Computed values

1. hydrogen interstitial close to the amorphous La2O3/amorphous SiO2 interface, inside the amorphous La2O3 film, 3.0 Å off interface 2, +1 state bonded to 1 lanthanum and 1 oxygen, -1 state bonded to 3 lanthanum: TASK (remark: one site in one model; a metastable level in HSE06; the H stays a proton, with its electrons on the stack's own atoms; not converged with the cell's size; its depth differs with its charge; the same calculation in HSE06 missed its lab check) E_t − E_v (0/-1), a-La2O3 0.26 eV